Q: What does MACE-MPA-0 (machine-learned potential) give for CoGeMnV (space group P4mm)?
A: The average volume per atom is 12 Å3/atom.

Task: estimate the DFT-LDA result for hafnium(IV) telluride (HfTe2) (space group P6_3/mmc).
Answer: average volume per atom 28 Å3/atom